First-principles data

ScB7N8 [P-6m2]; PBE+D3(BJ); density of states within about 0.4 eV of the Fermi level 0.090 states/eV per atom
Sn2Ge2SSe3, sheet, +1% biaxial strain in its plane; rev-vdW-DF2; calculated smallest direct gap 1.064 eV
tetragonal ordered Sn$_{0.5}$Ge$_{0.25}$Si$_{0.25}$O$_2$ [I$\bar{4}$, #82]; PBEsol; lowest optical phonon at the zone centre (negative if imaginary) 97.80 cm⁻¹; mean electronic relative permittivity 4.791; long-wavelength refractive index (mean over directions) 2.189
monoclinic TiSiO$_4$ [P2, #3]; PBEsol+U (remark: doubtful); mean electron mass 6.79 m_e
orthorhombic ordered Al$_2$Ge$_{0.5}$Si$_{0.5}$S$_5$ [Pmn2$_1$, #31]; LDA (remark: doubtful); hole mass (harmonic mean over directions) 1.416 m_e
rhombohedral FeRuAl$_2$O$_6$ [R3, #146]; PBEsol (remark: doubtful: the average over energy may be far from the value at the Fermi level itself, and can even change the other way); density of states within about 0.2 eV of the Fermi level 0.745 states/eV per atom; spin polarisation near the Fermi level -7.62 %
orthorhombic In$_2$NiCo$_3$ [Amm2, #38]; PBE; net moment 0.7 μB/atom
orthorhombic SnZnCdO$_4$ [Imma, #74]; PBEsol; volume 13 Å³/atom
HAlO2 [Cmc21], +1.6% biaxial strain in the (010) plane; LDA; mean electron mass 0.42 m_e
CrZrCN [Cm]; PBEsol; density of states within about 0.4 eV of the Fermi level 0.282 states/eV per atom; largest spin moment on one atom 1.992 μB
MnFe3 [C2/m]; LDA; net moment 0.0 μB/atom
BaSrZr2O6 [P4/mmm], -4.5% biaxial strain in the (001) plane; LDA; energy relative to the unstrained cell 82.61 meV/atom; mean in-plane stress, positive in tension -23.06 GPa
trigonal NiCoRuSi$_6$ [P3m1, #156], +6.75% shear deformation between [0001] and [1$\bar{1}$00]; revPBE; density of states within about 0.2 eV of the Fermi level 0.362 states/eV per atom
rock-salt SnTe, (110) in-plane biaxial strain of -2%; PET-MAD-S 1.6 (machine-learned potential); energy relative to the unstrained cell 5.805 meV/atom; mean in-plane stress, positive in tension -1.476 GPa
orthorhombic ordered Hf$_{0.375}$Ti$_{0.625}$Si [Pmm2, #25], at p = 10 GPa; PBEsol; calculated band gap 0.0 eV
TaTi2C2Si [P3m1]; MACE-MPA-0 (machine-learned potential); shear modulus (Hill average) 138.6 GPa; Young's modulus (Hill average) 341.5 GPa; elastic constant C11 410.2 GPa; elastic constant C12 138.4 GPa; elastic constant C13 126.3 GPa; elastic constant C33 322.1 GPa